orthorhombic SnGe₆Se₃S₂Te₂ (Imm2), at 2 GPa by DFT-r2SCAN => lattice constant a 3.930 Å, lattice constant b 5.717 Å, lattice constant c 29.33 Å, density 5.597 g/cm³, mean distance to the nearest neighbour 2.635 Å, shortest distance from S to its first shell of neighbours 2.510 Å
cubic V₆CoPd (Pm3̄) by DFT (LDA) => calculated band gap 0.0 eV
cubic TiCuFeAl (F4̄3m) by DFT-PBEsol (remark: without LO-TO splitting) => highest zone-center phonon 325 cm-1
monoclinic In₂Ga₂P₃As (Pm), +1.5% biaxial strain in the (001) plane by r²SCAN+rVV10 => hole mass (harmonic mean over directions) 0.165 m_e, energy relative to the unstrained cell 4.889 meV/atom, mean in-plane stress, positive in tension 2.214 GPa
rhombohedral CuSbSn (R3̄m) by DFT-PBEsol => volume 22 Å³/atom
cubic TiIr (Pm3̄m) by DFT-r2SCAN => reflectance at 589 nm 42.34 %, extinction coefficient at 589 nm 1.901, refractive index at 193 nm 1.084
tetragonal LaBi (P4/mmm), at 3 GPa by DFT-r2SCAN => lattice constant a 4.225 Å, lattice constant c 3.455 Å, density 9.367 g/cm³, mean distance to the nearest neighbour 3.451 Å, shortest distance from Bi to its first shell of neighbours 3.451 Å, longest distance from Bi to its first shell of neighbours 3.455 Å
monoclinic LaGaTeSe (Pm) by vdW-DF-C09 => calculated band gap 0.6 eV
MnPdO4 (P21/c) by DFT-r2SCAN => hole mass (harmonic mean over directions) 3.744 m_e, largest spin moment on one atom 2.713 μB
trigonal TiNbC (P3m1), P3m1 order with 25% unlike pairs by SOGGA11 => density of states within about 0.4 eV of the Fermi level 0.812 states/eV per atom, energy relative to the P-3m1 order with 12% unlike pairs 11.54 meV/atom
tetragonal LaTa₂Sn₂ (I4/mmm) by PET-OMAD-S (machine-learned potential) => volume 23 Å³/atom
trigonal NaCaLuF₆ (P3) by PET-MAD-S 1.6 (machine-learned potential) => volume 12 Å³/atom
tetragonal Co₂TaAl (P4/mmm), on the lattice of Ti2TaAl by DFT-r2SCAN => mean distance to the nearest neighbour 2.774 Å, mean distance from the Co site to its 14 nearest neighbours 2.989 Å
tetragonal Ti₂Fe₂Ir₂AlGa (P4̄m2) by DFT-HSE06 => calculated smallest direct gap 1.540 eV
HP-clinoenstatite MgSiO₃, +5.4% shear strain between [001] and [010] by SCAN0 => calculated smallest direct gap 7.938 eV [observed: unstrained MgSiO3 (enstatite, Pbca): band gap = 8.8 eV (300 K, normal-incidence specular reflectance)]
monoclinic Ta₂NbVC₃ (Cm), on the lattice of Ta2HfVC3 by DFT-PBEsol => density of states within about 0.2 eV of the Fermi level 0.453 states/eV per atom